Calculated properties

According to optB88-vdW, Ga1 Ge1 V4 (P4/mmm, #123) (remark: doubtful: it includes the strain energy of another functional's geometry) has a formation energy of -0.19 eV per atom.

According to PET-OMat-S (machine-learned potential), Lu1 P2 Ti2 Zr1 (I4mm, #107) has a formation energy of -1.13 eV per atom.

At the PET-MAD-S 1.6 (machine-learned potential) level, Zn6Se5S (P31m) shows a formation energy of -0.89 eV per atom.

According to rVV10, Pt3 S8 Zr1 (P-3m1, #164) has a formation energy of -0.78 eV per atom.